DFT results

Task: estimate the DFT-PBEsol result for the band of the O-C stretch of CH3 bonded to O (the 2nd highest in wavenumber of 3 such; one mode per cell) at the reacting site before the step O-H* + O-Hf(OMe)3* → (O)2Hf(OMe)2* + MeOH (earlier: Hf(OMe)4 monomer binds at O-H and loses OMe as MeOH) on a-SiO2 (4.1 OH/nm²) (in-plane cell area of 1.5 nm²) (remark: not checked against measurements; one small patch, and a learned potential made the glass).
Answer: per-cell infrared absorption intensity for light polarized normal to the surface 45 km/mol